crystal; space group; case; theory; remark; result
HfTa2Pt2S10; C2/m; +3% biaxial strain in the (001) plane; rev-vdW-DF2; -; "average DOS within approximately ±0.4 eV of the Fermi level 0.315 states/eV per atom; strain energy 8.852 meV atom⁻¹; avg. in-plane stress (+ = tension) 2.326 GPa"
Ni4Cu5Sn3; P3m1; -0.5% biaxial strain in the (11-20) plane; HSE06; -; "average DOS within approximately ±0.4 eV of the Fermi level 0.325 states/eV per atom; strain energy 0.467 meV atom⁻¹; avg. in-plane stress (+ = tension) -1.166 GPa"
Hf7P3; P63mc; -; PBEsol; -; average DOS within approximately ±0.4 eV of the Fermi level 0.804 states/eV per atom
CuClI; P-1; P-1 order with 62% unlike pairs; r2SCAN; -; average DOS within approximately ±0.4 eV of the Fermi level 0.519 states/eV per atom
Au5 Fe2 Si1; Pbam; -; HSE06; not the ground state; "average DOS within approximately ±0.4 eV of the Fermi level 0.307 states/eV per atom; spin polarization near the Fermi level -29.94 %; largest on-site spin moment 3.463 μ_B"
MnPd2Al4; R-3m; no spin; r2SCAN; -; average DOS within approximately ±0.4 eV of the Fermi level 0.657 states/eV per atom
C3 Y2; I-43d; [110] axis strained uniaxially by -1%; PBEsol; -; "average DOS within approximately ±0.4 eV of the Fermi level 0.339 states/eV per atom; strain energy 0.327 meV atom⁻¹; uniaxial tensile stress (negative in compression) -1.045 GPa"
Fe3 Si4; C2/m; ferromagnetic; SCAN; -; "average DOS within approximately ±0.4 eV of the Fermi level 0.463 states/eV per atom; spin polarization near the Fermi level -20.08 %; largest on-site spin moment 1.931 μ_B"